Crystal; System; Theory; Remark; Result
germanium (110), monolayer hydrogen-terminated (one H per top Ge atom), after 4.4 H per nm² are replaced by bromine; reaction H(surface) + HBr(g) → Br(surface) + H2(g), lateral cell area of 1.36 nm²; r2SCAN+rVV10; this method missed its lab check on metals; "integral reaction energy at this coverage, averaged from zero coverage -0.86 eV; mean energy change of the reaction on going from 2.2 nm⁻² to this coverage -0.81 eV"
pristine monoclinic WO3(001) slab after swapping 0.9 O atoms per nm² for 2 Cl atoms each; reaction O(surface) + Cl2(g) → 2 Cl(surface) + 1/2 O2(g), lateral cell area of 1.08 nm²; rev-vdW-DF2//r2SCAN+rVV10; not checked against measurements; integral reaction energy at this coverage, averaged from zero coverage 0.42 eV
TiN(100) + 8.4 I/nm² (adsorbed on the bare surface); reaction I(g) → I(surface), lateral cell area of 0.71 nm²; rev-vdW-DF2//r2SCAN+rVV10; not checked against measurements; integral reaction energy at this coverage, averaged from zero coverage -2.32 eV
initially bare ZrN(100), after replacing 7.2 N per nm² by 2 O each; reaction N(surface) + 2 H2O(g) → 2 O(surface) + NH3(g) + 1/2 H2(g), 0.84 nm² cell; r2SCAN+rVV10; "not checked against measurements; a rebuilt layer, which a real surface needn't reach"; "integral reaction energy at this coverage, averaged from zero coverage -3.01 eV; mean energy change of the reaction on going from 4.8 nm⁻² to this coverage -4.02 eV"